Calculated properties

When orthorhombic CoPtNi2 in Pmmm is calculated with SevenNet-0 (machine-learned potential) (remark: without LO-TO splitting), the highest optical phonon frequency at Γ is 261 cm-1.